Computed values

Compound & Case & Functional & Remark & Maximum total EI cross section [Å²] & Electron energy at the ionization cross section maximum [eV] \\
\hline
gaseous LaO(OH) & name: hydroxooxolanthanum & binary-encounter-Bethe (BEB) theory on G0W0 levels//ωB97X-D3(BJ) & not checked against measurements & 11.0 & 76 \\
gaseous HfCl2(OiPr) & name: dichloro(isopropoxo)hafnium & binary-encounter-Bethe (BEB) theory on G0W0 levels//ωB97X-D3(BJ) & not checked against measurements & 21.7 & 72 \\